DFT results

| Crystal | Space group | Functional | Mean bond length between the Zn site and its 12 nearest neighbours [Å] |
|---|---|---|---|
| ZnHfNbC | No. 10 | r²SCAN | 3.033 |
| Ni3Zn2PtCu9 | No. 8 | GGA-PBEsol | 2.572 |